[DFT-r2SCAN] Al2Ga2CuLi3Ge8N16 (P1): computed electronic band gap = 1.43 eV
[DFT-HSE06] BN (P3m1): computed electronic band gap = 6.01 eV [expt.: BN (phase not stated): band gap 6.4 eV (300 K, indirect)]
[DFT-r2SCAN] Sc7Fe6Ga (R-3): computed electronic band gap = 0.00 eV
[DFT-HSE06] Hf3SiO8 (I-42m): computed electronic band gap = 6.31 eV
[evGW0] anti-CdCl2-type dicesium oxide: computed electronic band gap = 2.78 eV [expt.: band gap 2.0 eV (approximate)]
[r2SCAN+U+rVV10] Al2Cu7O10 (P-1): computed electronic band gap = 1.35 eV
[DFT-PBEsol] InIrRuHf (F-43m): computed electronic band gap = 0.00 eV
[r2SCAN+D4] SbSiAsO6 (P312): computed electronic band gap = 2.70 eV
[DD-r2SCANH with spin-orbit coupling] LuBaHO2 (P3_221): computed electronic band gap = 6.25 eV
[G0W0 with spin-orbit coupling] dimorphite (As4S3) (Pnma): computed electronic band gap = 3.25 eV
[DFT-r2SCAN] MgZrAs2 (I41/amd): computed electronic band gap = 0.00 eV
[G₀W₀@HSE06 with spin-orbit coupling] Mo2HgTe4 (R-3m), start: HSE06: computed electronic band gap = 1.23 eV